Compound, Theory, Remark, Result
Al(111) coating on MgF2(100), r2SCAN+rVV10, -, vertical distance across the interface 2.54 Å
Ga on BP(110), r2SCAN with HSE06 band edges, this method failed a lab check: a barrier's change between two contacts on one III–V crystal; this method failed a lab check: a barrier's change between two nitrides or other such compounds on Si or Ge, n-type SBH 1.46 eV; p-type SBH 0.49 eV
rhombohedral La4Ti3O12(0001)/rhombohedral KPrTe2(0001) stack, r2SCAN+rVV10, -, ideal work of separation 0.77 J/m^2; shortest film–substrate distance 2.51 Å; dipole-induced potential shift at the interface 1.73 eV
Pnma Sb2Se3(100) on Pnma La2TiO5(100), r2SCAN+rVV10, -, ideal work of separation 0.85 J/m^2; shortest film–substrate distance 2.07 Å; dipole-induced potential shift at the interface 0.90 eV
"tetragonal CdSiAs2(110) with a cubic AlAs(110) overlayer, lattice match 3", HSE06, this method missed its lab check, valence band discontinuity ΔEv (positive if higher in AlAs) -0.29 eV; conduction band discontinuity ΔEc (positive if higher in AlAs) 0.22 eV
β-AlIn0.25Ga0.75O3/β-Al0.75In0.5Ga0.75O3 interface grown on β-Ga2O3(010), a dielectric-dependent hybrid with spin–orbit coupling, this method failed a lab check: barrier for holes, valence band discontinuity ΔEv (positive if higher in β-AlIn0.25Ga0.75O3) -0.112 eV
crystalline VZrN2–a-HfSiO4 interface, r²SCAN, a learned potential made the glass; this method failed its lab check, effective workfunction Φ_eff 3.803 eV
trigonal CaMg2As2(0001) with an α-Bi2Ti4O11(100) overlayer, r2SCAN+rVV10 with HSE06 band edges, -, valence band discontinuity ΔEv (positive if higher in Bi2Ti4O11) -2.98 eV; conduction band discontinuity ΔEc (positive if higher in Bi2Ti4O11) -1.27 eV
β-Al1.5Ga0.5O3/β-Ga2O3 interface grown on β-Al0.75Ga1.25O3(−201), a dielectric-dependent hybrid with spin–orbit coupling, -, conduction band discontinuity ΔEc (positive if higher in β-Ga2O3) -1.251 eV; calculated Eg(β-Al1.5Ga0.5O3) 6.859 eV; calculated Eg(β-Ga2O3) 5.210 eV
NbAu2/SiGe(001) Schottky junction, r²SCAN, -, interfacial energy σ 0.95 J/m^2
a-Mg0.8Hf0.2O1.2/4H-SiC stack, r²SCAN, a learned potential made the glass, mass density of the insulator 4.739 g/cm³; ion-clamped dielectric constant of the insulator 3.189
Al0.8125Ga0.1875N/In0.0625Al0.0625Ga0.875N interface grown on GaN(0001), HSE06 with spin–orbit coupling, -, conduction band discontinuity ΔEc (positive if higher in In0.0625Al0.0625Ga0.875N) -1.126 eV; calculated Eg(Al0.8125Ga0.1875N) 4.669 eV; calculated Eg(In0.0625Al0.0625Ga0.875N) 3.071 eV
LaSe/GaN(000-1) Schottky junction, r²SCAN, -, interfacial energy σ 1.03 J/m^2
ML α-In2Se3 (octahedral In down) in contact with Pb(100), r2SCAN+rVV10, -, energy per unit area to separate the interface into unrelaxed slabs 0.505 J/m^2; out-of-plane spacing between the 2D layer and the electrode 2.82 Å; contact work function 3.972 eV; vacuum level change (sheet-covered minus bare surface) -0.123 eV
CrB/SiGe(110) Schottky junction, r2SCAN with HSE06 band edges, this method failed its lab check, n-type SBH 0.59 eV; p-type SBH 0.45 eV
CaAu5/GaN(000-1) Schottky junction, r2SCAN with HSE06 band edges, this method failed its lab check, n-type SBH 0.74 eV; p-type SBH 2.42 eV